Computed values

compound; space group; functional; theoretical bandgap energy [eV]
TiMgSrO4; #36; r²SCAN; 2.54